Computed values

intermetallic Pt3AgCu4 (space group Pmm2), -3% axial strain in the [010] direction by r2SCAN -> first-shell Cu bond distance (max.) 2.905 angstrom, ⟨ε⊥⟩ 1.305 %
Cs3AsS4 (space group I-43m) by HSE06 -> formation energy per atom -0.95 eV atom⁻¹
As1 In2 Sb1 (space group P-6m2) by r2SCAN -> formation energy per atom -0.05 eV atom⁻¹
intermetallic ZrTiIr4Cu2 (space group P4/mmm), biaxial ε∥ = +2%, (100) plane by r2SCAN -> atomic volume 14.7 Å³/atom
C7H10Se5 (space group P1) by LDA -> harmonic mean of the directional hole effective masses 2.006 m0
C3H9ClSi (space group P21/m), under an applied pressure of 4 GPa by optB88-vdW -> calculated band gap 6.19 eV
Mg4Zn3O7 (space group R3m) by CHGNet 0.3.0 (machine-learned potential) -> atomic volume 9.9 Å³/atom
niobium tungsten selenide NbW3Se8 (space group Pmm2) by LDA -> calculated band gap 0.00 eV
Fe7Co2Al3 (space group Immm), Immm order with 33% unlike pairs by PET-OMat-S (machine-learned potential) -> atomic volume 11.6 Å³/atom
strontium gallium germanide Sr4Ga3Ge (space group Pmm2) by vdW-DF2 (remark: doubtful: it includes the strain energy of another functional's geometry) -> formation energy per atom -0.56 eV atom⁻¹
intermetallic Ni2Fe (space group P2/m) by PBEsol+DMFT -> calculated band gap 0.00 eV
CsCl-type InLa, lattice parameters set to MgLa values by optB88-vdW -> near-Fermi-level density of states (DOS, window half-width ≈ 0.2 eV) 0.618 states/eV per atom, mean magnitude of the group velocity on the Fermi surface 3.332 10⁵ m/s, G_Hill 18.56 GPa, shear sound speed (polycrystalline) 1.645 km s⁻¹, Debye temperature (elastic) 175.6 K
cesium lead bromide Cs2PbBr4 (space group C2/m) by PBEsol (remark: doubtful) -> harmonic mean of the directional hole effective masses 1.819 m0
intermetallic Ag4Cu3Al (space group I4/mmm), +2.4% axial strain in the [001] direction by EAM (force field) -> atomic volume 15.4 Å³/atom
Ge1 O4 Si1 (space group I-4), applied [100]–[001] shear of +5.4% by SevenNet-l3i5 (machine-learned potential) -> strain energy 3.596 meV atom⁻¹, σ_shear 1.346 GPa
silver yttrium sulfide AgYS2 (space group Amm2) by r2SCAN -> atomic volume 22.9 Å³/atom
intermetallic Ir3Cd7 (space group Im-3m) by SevenNet-l3i5 (machine-learned potential) -> atomic volume 21.4 Å³/atom
BaAu2Ge (space group P63/mmc) by SevenNet-l3i5 (machine-learned potential) -> lowest zone-centre optic mode frequency (negative when imaginary) 28.77 cm⁻¹
cadmium chromium vanadium oxide CdCr2VO6 (space group R3), ordered R3 structure with 12% unlike-atom pairs by PBEsol -> formation energy per atom -1.88 eV atom⁻¹
Ti4RuRh (space group P4/mmm) by HSE06 -> calculated band gap 0.00 eV
Al5 As4 In1 Sb2 (space group P3m1) by SOGGA -> bulk modulus 62 GPa
Pb5 S1 Se2 Te2 (space group Imm2), +0.5% axial strain in the [010] direction by PET-OMAD-S (machine-learned potential) -> strain energy 0.268 meV atom⁻¹, uniaxial stress (tension positive) 0.569 GPa
lanthanum palladium silicide LaPdSi2 (space group Cmcm), (001) biaxial strain, ε∥ = +2.25%, ε⊥ = 0 by HSE06 -> calculated band gap 0.00 eV
potassium iron ruthenium oxide K2FeRuO6 (space group R3m), -1.5% axial strain in the [0001] direction by SevenNet-l3i5 (machine-learned potential) -> atomic volume 14.5 Å³/atom